According to r2SCAN+rVV10, a surface F atom (bonded to 2 Zn, and to In of the adsorbate; 0.1 Å below the adsorbate-free surface's top heavy atom) beside reacted InMe3 (split into C2H6In (on F and O) and CH3 (on Zn)) on fluorinated wurtzite-phase ZnO(101̄0) carrying 11.9 F/nm² (coverage = 0.75/nm2) (remark: the surface is metastable, as it has a lower form; other products may be lower) has a shortest F–Zn bond length of 2.06 Å, a F-Zn bond length (max) of 2.14 Å and a F(surface)-In(adsorbate) bond distance of 2.32 Å.